Calculated properties

## trititanium pentoxide (#12), neutral O vacancy (V_O), O-rich growth conditions
r2SCAN+U results
formation enthalpy: 5.9 eV

## delafossite copper gallium oxide, neutral O vacancy (V_O), O-rich growth conditions
DFT-HSE06 results
formation enthalpy: 4.8 eV

## Cu5Pd4Si (#2), neutral Cu vacancy (V_Cu), Cu-rich growth conditions
DFT-r2SCAN results
formation enthalpy: 0.9 eV

## Bi4Te3S3 (R3m), neutral S vacancy, S-rich
r2SCAN+rVV10 results
formation enthalpy: 1.9 eV

## stannite Cu2CdSiTe4 (I-42m), neutral Te vacancy, Te-rich
DFT-r2SCAN results
formation enthalpy: 2.3 eV

## Cd2MgTe3 (#9), neutral Te vacancy (V_Te), Te-rich growth conditions
r2SCAN+rVV10 results
formation enthalpy: 3.0 eV

## In4Se3S2 (#12), neutral In vacancy (V_In), In-rich growth conditions
r2SCAN+rVV10 results
formation enthalpy: 0.3 eV

## CuBiTe2 (#62), neutral Te vacancy (V_Te), Te-rich growth conditions
r2SCAN+D4 results
formation enthalpy: 2.0 eV

## monoclinic ZrO2 (P21/c), neutral O vacancy, O-rich
DFT-r2SCAN results
formation enthalpy: 6.5 eV

## Al12FeMn (#38), neutral Mn vacancy (V_Mn), Mn-rich growth conditions
DFT-r2SCAN results
formation enthalpy: 2.3 eV

## Hg2GeTe4 (#121), neutral Te vacancy (V_Te), Te-rich growth conditions
r2SCAN+rVV10 results
formation enthalpy: 1.2 eV

## B2 BePd (#221), neutral Pd vacancy (V_Pd), Pd-rich growth conditions
DFT (LDA) results
formation enthalpy: 2.2 eV